Simulation summary

formula, space group, case, method, substitution energy [eV]
strontium nickel zinc fluoride SrNi2ZnF8, Cmmm, "O-for-F substitution (O_F) (next to 2 Ni and 1 Zn), 1 in 32", r²SCAN, 2.79